Computed values

Hf5Zr3Ti (P-62m) by anisotropic Eliashberg theory in PBEsol, with spin-orbit coupling => Tc (anisotropic Eliashberg + SOC) 0.8 K